First-principles data

At the DD-PBE0 level, CsH2N in Cm shows a calculated direct gap E$_g$,dir of 4.963 eV.
According to r²SCAN, ordered Mg$_{0.5}$Hg$_{0.5}$Se in I$\bar{4}$2d, no. 122 (uniaxially strained by +1% along [001]) has a calculated direct gap E$_g$,dir of 1.228 eV.
At the DD-r2SCANH level, BeZnSeTe in Pmm2 (+1% uniaxial strain along [001]) shows a calculated direct gap E$_g$,dir of 2.611 eV.
At the HSE06 level, Cu2GeO3 in Imm2 (remark: doubtful) shows a calculated direct gap E$_g$,dir of 1.432 eV.
According to sX-LDA, CuAu-ordered CuAlSe2 in P-4m2 (+1.6% uniaxial strain along [110]) has a calculated direct gap E$_g$,dir of 1.807 eV, a strain energy E$_s$ of 0.871 meV/atom and a stress along the uniaxial loading direction (positive for tension) of 0.830 GPa. Experimentally, unstrained CuAlSe2 (I-42d) has a band gap of 2.6 eV.
According to HSE06, BaHfAs2O8 in C2/m (on the lattice of BaHfP2O8) has a calculated direct gap E$_g$,dir of 6.223 eV.
According to LC-ωPBE, Cs$_2$NaLiZn$_2$Se$_4$ in C222, no. 21 has a calculated direct gap E$_g$,dir of 7.474 eV, a shear modulus (VRH average) of 17.62 GPa, an isotropic Young's modulus in the Voigt–Reuss–Hill (VRH) scheme of 43.64 GPa, a ν$_H$ of 0.239, a longitudinal sound speed in the polycrystalline material of 3.322 km s⁻¹ and a shear sound speed (polycrystalline) of 1.946 km s⁻¹.
According to rMGGAC, CsBrF2 in P63/mmc has a calculated direct gap E$_g$,dir of 4.175 eV.